First-principles data

tetragonal In6GaBi intermetallic (P4/mmm, #123) by HSE06 -> electronic density of states near the Fermi level (within about 0.4 eV) 0.410 states/eV per atom
cubic dipalladium silicide (Pd2Si) (Fm-3m, #225) by PBEsol -> electronic density of states near the Fermi level (within about 0.4 eV) 0.449 states/eV per atom
orthorhombic NbRu3Ni2Al4 intermetallic (Amm2, #38), neutral missing aluminum atom (VAl) (next to 6 Al, 2 Ni and 6 Ru), 40 atoms per supercell by HSEsol -> electronic density of states near the Fermi level (within about 0.4 eV) 0.297 states/eV per atom
Hf3ZrCN3 (Pm-3m), Cl substituting for N, 1 in 12 by r2SCAN -> electronic density of states near the Fermi level (within about 0.4 eV) 0.269 states/eV per atom
cubic Y4PdGa12 intermetallic (Im-3m, #229) by TM -> electronic density of states near the Fermi level (within about 0.4 eV) 0.268 states/eV per atom
orthorhombic SrEuAg2Cu2Ge4 (C222, #21) by PBEsol+U+SOC -> electronic density of states near the Fermi level (within about 0.4 eV) 0.367 states/eV per atom, maximum site-projected spin moment 6.669 μ_B, maximum magnitude of the site-projected orbital moment 0.065 μ_B
TiVAl2 (P4/mmm), neutral Al vacancy, 36-atom cell by rev-vdW-DF2 -> electronic density of states near the Fermi level (within about 0.4 eV) 0.846 states/eV per atom
Ca2CoPt3Si4 (P-4m2), neutral Co-on-Si antisite (site 2 of 3), 30-atom cell by BEEF-vdW -> electronic density of states near the Fermi level (within about 0.4 eV) 0.571 states/eV per atom, spin polarization around the Fermi energy -6.18 %, maximum site-projected spin moment 1.491 μ_B